Formula, Space group, Case, Theory, Remark, Result
bare (111)-oriented palladium surface, -, "C atom (bonded to 3 H and C; one of 2 alike) of intact adsorbed iPrOH, adsorbed at an areal density of 0.95/nm²", RPBE ΔSCF on r²SCAN+rVV10 geometries, not checked against measurements, "core-level C 1s binding-energy shift (relative to C bonded to 3 H and C in gaseous iPrOH, a mean over 2 such atoms, after adding the adsorbate-free surface's work function) -1.23 eV"
WSe2, -, "recoiling Se atom, 2H polytype, bonded to 3 W, 150-atom cell at 0 K, at r2SCAN+rVV10's lattice, kicked about 3° off [000-1], 128° from pointing at a bonded neighbour, on a line that passes 0.2 Å from the W atom 4.9 Å ahead, one trajectory after a recoil of 46.9 eV", r²SCAN molecular dynamics, -, PKA displacement at t = 696.85 fs 0.12 Å; PKA displacement at t = 1039.26 fs 0.34 Å; PKA displacement at t = 1562.83 fs 0.10 Å
non-crystalline Ga-Zn oxide of metal composition Ga:Zn = 5:1, -, "H atom (neighbours Ga at 1.74 Å (which has 4 O), Zn at 1.74 Å (3 O); nearest O at 2.52 and 2.54 Å) at an O vacancy holding one H (charge 0; as H on metal; the missing O was bonded to 2 Ga and 2 Zn; nearest metals Zn at 1.8 Å, Ga at 1.9 Å, Ga at 2.0 Å, Zn at 2.2 Å and Ga at 3.3 Å)", LAK on r²SCAN geometries, a learned potential made the glass; it may ionize in a larger cell; this form is never the stable one in HSE06, spin-up minus spin-down s-electron count in the atomic PAW sphere 0.026 electrons
the reaction RhCl(PF3)2* → RhCl(PF3)* + PF3* on Rh(111) precovered with 5.1 O per nm², -, 1.57 nm² cell, harmonic transition-state theory on rev-vdW-DF2, "this method missed its lab check on clean surfaces' barriers; the barrier may be too high, as the path starts above the reactants' lowest state; may be too fast, as any rise to the separated fragments isn't counted", "log10 k_fwd (s⁻¹) at 200 °C 5.7; log10 k_fwd (s⁻¹) at 300 °C 6.9; log10 k_fwd (s⁻¹) at 400 °C 7.7; log10 of the reactive sticking coefficient at 300 °C, neglecting site blocking by the layer 0.0"
second transition state in the aqueous cleavage of the Sn-O bond of Sn(OH)3-OSn(OH)3 (a cluster model of SnO2) by NH2OH (by its O), -, "3 further explicit waters, etchant at 1 mol/L, a path on which the metal first binds the new group; at this point: Sn-O breaks", B3LYP-D4/C-PCM, -, Sn–O_LG distance (LG: leaving group) 3.421 Å; magnitude of the unstable-mode frequency 42 cm-1
fragmentation of surface-bound Si3H8 into SiH3SiH2 and SiH3 adsorbates on Si-terminated Mo3Si(110) after preadsorption of 17.0 × 10¹⁴ O atoms/cm², -, lateral cell area: 1.35 nm², harmonic transition-state theory on rev-vdW-DF2, "this method missed its lab check on clean surfaces' barriers; the layer has a lower arrangement that the search missed; the surface itself rearranges; the program warned about an electronic state; counts from the reactant's rearranged layer; the top may be too high, as its layer is in a higher form than the reactant's; the search may have missed a lower arrangement of the layer; may include a further rebuilding of the surface; no saddle, and the path may rise further", "log10 of the reactive sticking coefficient at 300 °C, neglecting site blocking by the layer -24.0"
gaseous Ta(SiH3)F4, -, name: tetrafluoro(silyl)tantalum, binary-encounter-Bethe (BEB) theory on G0W0 levels//ωB97X-D3(BJ), not checked against measurements, electron-impact ionisation rate coefficient for Maxwellian electrons at kT = 2 eV 1.4e-16 m³/s; electron-impact ionisation rate coefficient for Maxwellian electrons at kT = 3 eV 1.5e-15 m³/s; electron-impact ionisation rate coefficient for Maxwellian electrons at kT = 5 eV 1.2e-14 m³/s; electron-impact ionisation rate coefficient for Maxwellian electrons at kT = 10 eV 7.3e-14 m³/s
gaseous YBr3, -, name: yttrium tribromide, binary-encounter-Bethe (BEB) theory on G0W0 levels//ωB97X-D3(BJ), not checked against measurements, electron-impact ionisation rate coefficient for Maxwellian electrons at kT = 2 eV 5.8e-16 m³/s; electron-impact ionisation rate coefficient for Maxwellian electrons at kT = 3 eV 5e-15 m³/s; electron-impact ionisation rate coefficient for Maxwellian electrons at kT = 5 eV 3.1e-14 m³/s; electron-impact ionisation rate coefficient for Maxwellian electrons at kT = 10 eV 1.4e-13 m³/s
sapphire (aluminium oxide), -, "F_O-Hf_Al, most stable configuration of each charge state", DFT-HSE06, not checked against measurements, "lowest eigenvalue of the elastic dipole tensor in charge state 0 (positive for lattice expansion) 22.4 eV; intermediate eigenvalue of the elastic dipole tensor in charge state 0 (positive for lattice expansion) 31.6 eV; elastic dipole tensor, max. principal value (q = 0, > 0 for expansion) 34.3 eV"
β-gallia, -, "point defect Mg_Ga, at the 4i position with 6 O nearest neighbours at 2.00 Å on average", DFT-HSE06, -, magnesium displacement from the lattice site in the +1 charge state 0.11 Å
a single Pb adatom on Cu(110), -, -, transition-state theory on RPBE with r²SCAN+rVV10's prefactor, the same calculation in r2SCAN+rVV10 missed its lab check on barriers, Γ_hop per path in the easiest direction at 25 °C 1.2e+09 s⁻¹; Γ_hop per path in the easiest direction at 100 °C 4.7e+09 s⁻¹; Γ_hop per path in the easiest direction at 250 °C 2.2e+10 s⁻¹; Γ_hop per path in the easiest direction at 400 °C 5.3e+10 s⁻¹
"(Al,Ti):Hf0.5Zr0.5O2, tetragonal P42/nmc, 6.25% Al plus 3.12% Ti cation-site substitution with compensating vacancies on 1.56% of O sites", -, "0 GPa, Zr15Hf14Al2TiO63 quasirandom supercell, single configuration", DFT-HSE06, "the same calculation in r2SCAN+rVV10 missed its lab check; the tetragonal cell is distorted, and is tetragonal only on average", "orientationally averaged static dielectric constant, clamped cell 30.6; lowest principal static κ at fixed strain 19.4; intermediate principal value of the clamped static dielectric tensor 33.4; largest principal static εr at constant strain 39.1"
monoclinic arsenic(III) selenide, -, "point defect Ga_As, 4e position, CN = 3 (Se), average neighbour distance 2.42 Å", DD-RSH-CAM, a charge may not be stable; a lower state may be missing, transition level (0/2−) below Ec 0.01 eV
individual Ga atom on a free-standing 1H-WSe2 membrane with a defect cut from its upper face by removing one W and three Se atoms bonded to it, -, -, RPBE on r²SCAN+rVV10 geometries, the same calculation in r2SCAN+rVV10 missed its lab check, "adsorption energy at the most stable site, relative to the isolated atom (positive = bound) 2.32 eV; transition-state energy relative to the isolated atom, for passage through the sheet -1.41 eV; energy relative to an adatom on the pristine sheet at its deepest site -1.85 eV; ΔETS for passing through the sheet (ref. adatom on pristine sheet) -0.94 eV"
gas-phase ligand exchange between GeH(CH3)3 and Al(CH3)3 to form Ge(CH3)4 and AlH(CH3)2, -, -, ωB97X-D3(BJ), -, "internuclear separation of the reacting Ge–H bond in the first reactant 1.55 Å; Mayer bond order of the reacting Ge-H bond in the first reactant 0.94; first reactant's Hirshfeld charge on germanium 0.36 e; Al–C bond length (reacting bond, second reactant) 1.96 Å; Al–C Mayer bond order in the second reactant (reacting bond) 1.05; Hirshfeld partial charge on the Al atom of the second reactant 0.59 e"
gaseous As(NEtMe)2(OH)⁻, -, "doublet, anion of: bis(ethylmethylamino)(hydroxy)arsine", ωB97X-D3(BJ), the ion is at best metastable, shortest As–N bond length (central atom to ligand) 1.868 Å; longest As(center)–N(ligand) distance 2.034 Å; distance between As and O 2.056 Å; θ_N-As-N 88 deg; narrowest N–As–O angle 87 deg; largest nitrogen–arsenic–oxygen bond angle 159 deg
a bilayer of GaSe-type Ga2SeTe (Te-Ga-Ga-Se from the bottom) on SnSe2 in AbC CbbC stacking, -, "sites lettered from the bottom, anions in capitals, strained to a common lattice", r²SCAN+rVV10, "not checked against measurements; rough, as the gap is nearly or fully closed", energy relative to AbC AccA stacking 85.01 meV per unit cell; distance from the top atomic plane of the lower layer to the bottom atomic plane of the upper layer 4.067 Å; potential step (top vacuum minus bottom vacuum) -128.4 mV
clean wurtzite ZnO(10-10), -, "surface Zn atom (bonded to 3 O, and to N of the adsorbate; 0.1 Å above the adsorbate-free surface's top heavy atom; one of 2 alike) beside the adsorbed product of the step SiH2(NEt2)2 → SiH2(NEt2)* + NEt2*, adsorbed at an areal density of 0.75/nm²", HSE06 ΔSCF on r²SCAN+rVV10 geometries, "its lab check passed, but had no case like this; its calibration, in a metal, may not carry over; the product may have lower forms", "Zn 2p3/2 binding energy (referenced to the vacuum level of the adsorbate-free surface, calibrated to one measured line) 1026.13 eV"
"F-modified hydroxylated m-HfO2(-111) (2.3 terminal + 2.3 bridging OH/nm², 3.1 OH/nm² replaced by F)", -, "recoil ejection of F from the surface, PKA: F with 2 F–Hf bonds to the surface, depth from topmost atom: 1.11 Å, E_PKA = 8.337 eV, direction: outward normal, cell: 1.31 nm², temperature: 0 K, one trajectory", r²SCAN molecular dynamics, the fragment may still share charge with the slab where its flight was stopped, max. F restoring force 3.56 eV/Å; outward normal displacement of F at peak force 0.80 Å; exit angle relative to the surface normal as the fluorine breaks free 9 deg; kinetic energy of F parallel to the surface at the moment of escape 0.05 eV; lattice kinetic energy as the departing F atom clears the slab 0.31 eV; largest substrate-atom displacement u_max at the instant the emitted F gets clear 0.36 Å
tetragonal P42/nmc ZrO2 with Pr substituting 12.5% of the cation sites and charge-compensating vacancies on 3.12% of the O sites, -, "0 GPa, Zr28Pr4O62 quasirandom supercell, single configuration", DFT (LDA), the same calculation in r2SCAN+rVV10 missed its lab check, "orientationally averaged static dielectric constant, clamped cell 32.2; lowest principal static κ at fixed strain 26.1; intermediate principal value of the clamped static dielectric tensor 31.5; largest principal static εr at constant strain 38.8"
homogeneous gas-phase protolytic reaction between WCl6 and CH3CH2OH producing W(CH3CH2O)Cl5 and HCl, -, -, CCSD(T)//ωB97X-D3(BJ), the same calculation in ωB97M-V missed its lab check on transition metals' reaction enthalpies, heat of reaction ΔH at 298 K -74.5 kJ/mol
4H-carborundum, -, "Mg_Si-C_i, quasi-cubic (k) Si site, total magnetic moment 1 μB for q = +1 and 0 μB for q = 0, metastable configuration for q = 0", DFT-r2SCAN, it has rearranged away from the named sites; such values missed their lab check, "PL FWHM (0 K, electron capture, initial charge +1) 0.41 eV"
cubic scandium(III) oxide, Ia-3, "point defect Nb_Sc, Wyckoff 8a site, 6-fold coordinated by O, mean neighbour distance 2.12 Å", DFT-HSE06, -, max. stable charge state q 2 e
a-Al2O3 between two Mo(110) contacts (6.2 extra O/nm²), -, O atom (bonded to 2 Al at 1.70 to 1.72 Å with an angle of 142°; 3.1 Å from the defect's centre; 2.7 Å into the amorphous Al2O3 from the electrode's outer plane) at Si on Mo's site (0.3 Å into the electrode from the electrode's outer plane) in a stack, DFT-r2SCAN, "one small model of the interface; the stack has a lower, rebuilt form", topological (Bader) charge of O in the ground state -1.68 e; number of screening electrons drawn onto the core-hole atom in states within roughly 1 eV of the Fermi energy -0.01
zinc-blende GaSb, F-43m, "Si on Sb's site next to interstitial H, charge 0, C3v symmetry, atom: the defect's H, with 1 Si and 1 Ga as neighbours", DFT-r2SCAN, -, "Einstein frequency along the stiffest axis (all other atoms fixed) 1878 cm-1; middle principal Einstein frequency of the atom with the rest of the lattice held fixed 428 cm-1; ν̃_E (softest axis, all other atoms fixed) 426 cm-1"
OCHCH2CO* → OCCH2CO* + H* on Ir(100), -, -, harmonic transition-state theory on optB88-vdW//rev-vdW-DF2, the same calculation in rev-vdW-DF2 missed its lab check on barriers, log10 k_fwd (s⁻¹) at 200 °C 10.1; log10 k_fwd (s⁻¹) at 300 °C 10.7; log10 k_fwd (s⁻¹) at 400 °C 11.1; log10 of the backward rate constant in site⁻¹ s⁻¹ at 300 °C and unit coverages 5.2
gallium(III) nitride, -, "Mn_Ga-V_Ga, charge +2, spin 5/2, about Cs symmetry, nucleus: Mn with 4 N at 1.68 to 1.87 Å, part of the defect and with the most spin", DD-PBE0 on HSE06 geometries, "transition-metal guests' couplings missed their lab check; a state with opposed spins is lower; the ground state is unsure; the orbital term is left out, and may be large", isotropic ⁵⁵Mn HFC a_iso -33.3 MHz; dipolar part T of the ⁵⁵Mn hyperfine interaction (A∥ = a_iso + 2T) -14.3 MHz
uncoated NiAl(110) substrate, -, "ordered monolayer of the sulfonic acid C8H18O3S (R-SO3H → RSO3* + ½ H2, R = octyl), 4.33 molecules/nm², 1 per cell", r²SCAN+rVV10 on rev-vdW-DF2 geometries, not checked against measurements, reaction energy per molecule relative to the uncoated surface and gas-phase molecules (negative = favorable) -2.44 eV; substrate work function before coating 4.90 eV
the reactant complex of the gas-phase protolysis Co(Me-amd)2 + N2H4 → Co(Me-amd)(NH2NH) + HMe-amd, -, "quartet; HMe-amd: N,N'-dimethylacetamidine, Me-amd: N,N'-dimethylacetamidinate", r²SCAN-D4//ωB97X-D3(BJ), not checked against measurements, 298 K enthalpy referenced to the isolated reactants -53.4 kJ/mol
"fluorinated anatase TiO2(101), with 5.2 terminal F and 5.2 bridging F per nm², after adsorbing 3.4 HF per nm²", -, "reaction HF(g) → HF(surface, split or whole), A = 1.16 nm² per surface cell", rev-vdW-DF2//r²SCAN+rVV10, "not checked against measurements; a rebuilt layer, which a real surface needn't reach", mean differential reaction energy over the range from zero to this coverage -0.70 eV; interval-averaged reaction energy (coverage from 1.7/nm² to the current coverage) -0.90 eV
rutile germanium oxide, -, "point defect Hg_Ge, charge -1, spin 1/2, about D2h symmetry, nucleus: O with 2 Ge at 1.83 to 1.85 Å and 1 Hg at 2.09 Å, 2.09 Å from the atom with the most spin, mean of 4 alike", DD-PBE0 on HSE06 geometries, -, "Fermi contact hyperfine coupling a_iso of ¹⁷O -60.3 MHz; axial component of the ¹⁷O hyperfine tensor, (A∥ − A_iso)/2 -28.4 MHz; ¹⁷O NQCC 8.67 MHz; ∫(ρ↑ − ρ↓) dV over the atom's Voronoi cell 0.162 electrons"
non-crystalline In–Ga–Zn oxide with [In]:[Ga]:[Zn] = 3:2:1, -, "O atom (bonded to 2 In and 1 Zn; 3.59 Å from the defect) at an O vacancy (charge 0; the missing O was bonded to 1 In, 2 Ga and 1 Zn; nearest metals In at 1.6 Å, Ga at 1.6 Å, Ga at 2.7 Å, Zn at 3.1 Å and Ga at 3.2 Å)", DFT-r2SCAN, not checked against measurements; a learned potential made the glass; the structure isn't a minimum in HSE06; with the core hole its sign may differ, "initial-state O 1s binding energy relative to the average for oxygen in the defect-free film -0.17 eV; O 1s binding energy shift without final-state effects, relative to the same atom in the absence of the defect 0.04 eV"